Formula & Symmetry & Method & Result \\
\hline
LiNa$_{3}$P$_{2}$O$_{7}$ & No. 20 & r2SCAN + SOC & hole-band spin splitting 0.00 meV; SOC-induced conduction-band spin splitting 0.00 meV \\
W$_{2}$Zn$_{2}$SrRa$_{3}$O$_{12}$ & No. 160 & r2SCAN + SOC & hole-band spin splitting 0.00 meV; SOC-induced conduction-band spin splitting 0.00 meV \\
C$_{10}$H$_{9}$NO$_{6}$ & No. 2 & r2SCAN + SOC & hole-band spin splitting 0.00 meV; valence-band spin-splitting constant 0.00 eV Å; SOC-induced conduction-band spin splitting 0.00 meV; k-linear conduction-band spin-splitting coefficient 0.00 eV Å \\
indium(III) selenide & No. 148 & r2SCAN + SOC & hole-band spin splitting 0.00 meV; valence-band spin-splitting constant 0.00 eV Å; SOC-induced conduction-band spin splitting 0.00 meV; k-linear conduction-band spin-splitting coefficient 0.00 eV Å \\